Calculated properties

## indium gallium zinc oxide (R3m), As at the Zn position (As_{Zn}), ordered host, 1×10²⁰ defects per cm³ in charge state +1, at 300 K, within the RTA, excluding free-carrier scattering
PBEsol (partly with r2SCAN force constants) + T-matrix and Boltzmann transport results
remark: the same calculation in r2SCAN missed its lab check on dopants that give free carriers; the defect's scattering is probably a little low; the real, disordered material conducts heat much less well; rough, as it relaxed to another structure than r2SCAN's; that move may be an artifact of one k-point
MFP below which phonons contribute 50% of the lattice thermal conductivity: 100 nm